- ordered MgS0.8Te0.2 (I-4m2): r2SCAN+D3(BJ) atomic volume 24.2 A^3/atom
- Li2SiSeS2 (Cc): LDA (remark: doubtful) CBM effective mass 0.47 m0